Simulation summary

r²SCAN+rVV10 run on Cs2Cu2NbTe4 in C222 finished: avg. Bader vol. (Cs) = 36.9 Å3, avg. Bader vol. (Cu) = 16.6 Å3, avg. Bader vol. (Nb) = 18.0 Å3, avg. Bader vol. (Te) = 41.0 Å3
DFT (r2SCAN) run on Fe2CoRhP2 in Pmc21 finished: P 3p PDOS per atom integrated over occupied states = 3.7, centre of gravity of the occupied P 3p states with respect to the Fermi energy = -5.78 eV
r²SCAN+rVV10 run on Sr2AlSbTe5 in Cmc21 finished: elastic shear modulus = 17.7 GPa, E = 45.7 GPa, Poisson ratio = 0.29, mass density = 5.37 g/cm3, modulus of hydrostatic compression = 35.9 GPa, universal anisotropy index (5G_V/G_R + K_V/K_R − 6) = 1.1
r²SCAN+rVV10 run on TlAgTiTe3 in P21/m finished: V/N = 27.9 Å^3/atom